1. SiO2(101) (α-cristobalite, single SiOH: 4.9 nm⁻²), surface O atom (bonded to H and Si, and to Hf of the adsorbate; level with the adsorbate-free surface's top heavy atom) beside the adsorbed product of the step O-HfCl3* + MeNH2 → O-HfCl2(NHMe)* + HCl (earlier: HfCl4 binds at O-H and loses Cl as HCl), coverage 0.61 per nm²: r²SCAN+rVV10 (remark: the product may have lower forms) bond distance R(O–H) 0.97 Å, bond distance R(O–Si) 1.67 Å, r(O_surf–Hf_ads) 2.36 Å
2. amorphous Al2O3 with 7.2 OH per nm², surface O atom (bonded to H and 2 Al; donating an H bond to O; 2.5 Å below the adsorbate-free surface's top heavy atom) beside reacted CF3COOH (split into C2F3O2 (on Al) and H (on O)), coverage 0.90 per nm²: r²SCAN+rVV10 (remark: one small patch, and a learned potential made the glass; the surface is metastable, as it has a lower form; other products may be lower) bond distance R(O–H) 1.02 Å, d_min(O–Al) 1.80 Å, longest O–Al bond 1.81 Å, hydrogen-bond distance from the donated H to the O acceptor 1.61 Å
3. HfO2 (amorphous, 6.7 surface OH per nm²), surface O atom (bonded to H and Hf; accepting an H bond from O, donating an H bond to O; 1.5 Å below the surface's top heavy atom; one of 2 alike): r²SCAN+rVV10 (remark: one small patch, and a learned potential made the glass) bond distance R(O–H) 0.97 Å, bond distance R(O–Hf) 2.00 Å, H···A distance as acceptor A in O–H···A 2.18 Å, hydrogen-bond distance from the donated H to the O acceptor 2.19 Å
4. bare (110)-oriented molybdenum surface, O atom (bonded to H, and to 3 Mo of the surface) of intact adsorbed OH, coverage 0.89 per nm²: r²SCAN+rVV10 bond distance R(O–H) 0.96 Å, minimum O–Mo bond distance to the substrate 2.14 Å, distance from O to the farthest surface Mo atom bonded to it 2.22 Å, height above the topmost non-hydrogen atom of the adsorbate-free surface 1.4 Å
5. hydroxylated wurtzite ZnO(0001), with 5.6 bridging OH per nm², surface O atom (bonded to H and 2 Zn; accepting an H bond from O, donating an H bond to O; 0.3 Å above the adsorbate-free surface's top heavy atom) beside reacted acetic acid (split into C2H3O2 (on Zn) and H (on O)), coverage 0.92 per nm²: r²SCAN+rVV10 (remark: the slab has an unscreened polarization field; other products may be lower) bond distance R(O–H) 0.96 Å, d_min(O–Zn) 2.07 Å, longest O–Zn bond 2.09 Å, hydrogen-bond distance from the donated H to the O acceptor 2.19 Å, H···A distance as acceptor A in O–H···A 1.79 Å
6. InGaZnO4 (amorphous, 6.9 surface OH per nm²), surface O atom (bonded to H and 2 Zn; accepting an H bond from O; 1.8 Å below the surface's top heavy atom; one of 2 alike): r²SCAN+rVV10 (remark: one small patch, and a learned potential made the glass; the surface is metastable, as it has a lower form) bond distance R(O–H) 0.96 Å, bond distance R(O–Zn) 1.98 Å, H···A distance as acceptor A in O–H···A 1.82 Å
7. hydroxylated (-111) face of monoclinic-phase ZrO2 bearing 4.5 bridging OH groups per square nanometer, surface O atom (bonded to H and Zr, and to Ru of the adsorbate; 0.4 Å above the adsorbate-free surface's top heavy atom) beside intact adsorbed RuO4, coverage 0.75 per nm²: r²SCAN+rVV10 (remark: a bond of the surface opens) bond distance R(O–H) 0.96 Å, bond distance R(O–Zr) 2.10 Å, r(O_surf–Ru_ads) 2.24 Å
8. Ir(111), with a quarter layer of O in fcc hollows (2×2), O atom (bonded to H and C; donating an H bond to O) of intact adsorbed HCOOH, coverage 0.98 per nm²: r²SCAN+rVV10 bond distance R(O–H) 1.01 Å, bond distance R(O–C) 1.29 Å, hydrogen-bond distance from the donated H to the O acceptor 1.54 Å, height above the topmost non-hydrogen atom of the adsorbate-free surface 2.1 Å